r2SCAN predicts that P on the O site (PO) in zinc chromite [I4_1/amd] (1 in 16) has a lattice constant a of 5.986 Å, a lattice parameter c of 8.338 Å, an average nearest-neighbor distance at the 4-coordinate dopant site of 2.247 Å and a relative variation of the volume per atom of 3.840 %. PBE gives Sb on the Nb site (SbNb) in a sheet of niobium ditelluride (1 in 12) a lattice constant a of 3.724 Å, a vertical height h between the lowest and highest atoms of 3.839 Å, an average nearest-neighbor distance at the 6-coordinate dopant site of 3.044 Å and an areal strain based on area per atom of 1.796 %. r2SCAN predicts that O on the N site (ON) (site 4 of 4) in YSc6N7 [R-3m] (14.3% O) has a lattice constant a of 3.225 Å, a lattice parameter c of 55.31 Å, an average nearest-neighbor distance at the 6-coordinate dopant site of 2.312 Å and a relative variation of the volume per atom of -0.410 %. PBE gives PZT 50/50 [P4mm] a lattice constant a of 3.983 Å and a lattice parameter c of 9.088 Å.